Simulation summary

formula & space group & system & theory & remark & Fermi contact term of the ¹¹⁹Sn hyperfine interaction [MHz] & axial hyperfine parameter b(¹¹⁹Sn) in A∥ = a + 2b [MHz] \\
\hline
rutile SnO₂ & P4₂/mnm & point defect Mg_{Sn}, charge 0, spin 1, about C2v symmetry, nucleus: Sn with 6 O at 2.01 to 2.08 Å, 4.68 Å from the atom with the most spin, mean of 2 alike & DD-PBE0 on HSE06 geometries & the isotropic part lacks core polarization & 7.95 & 0.13 \\